DFT results

r2SCAN + spin-orbit coupling predicts that PbCePa<sub>2</sub>O<sub>8</sub> (No. 119) has a spin-orbit-induced spin splitting in the valence band of 12 meV and a conduction band spin-splitting energy of 0.00 meV.
r2SCAN + spin-orbit coupling gives CsLi<sub>2</sub>Cl<sub>3</sub> (No. 60) a spin-orbit-induced spin splitting in the valence band of 0.00 meV, a valence-band spin-splitting constant of 0.00 eV Å, a conduction band spin-splitting energy of 0.00 meV and a conduction-band spin-splitting constant α of 0.00 eV Å.
r2SCAN + spin-orbit coupling gives RbAl(SeO<sub>4</sub>)<sub>2</sub> (No. 147) a spin-orbit-induced spin splitting in the valence band of 0.00 meV, a valence-band spin-splitting constant of 0.00 eV Å, a conduction band spin-splitting energy of 0.00 meV and a conduction-band spin-splitting constant α of 0.00 eV Å.
r2SCAN + spin-orbit coupling gives MgSiS<sub>3</sub> (No. 11) a spin-orbit-induced spin splitting in the valence band of 0.00 meV, a valence-band spin-splitting constant of 0.00 eV Å, a conduction band spin-splitting energy of 0.00 meV and a conduction-band spin-splitting constant α of 0.00 eV Å.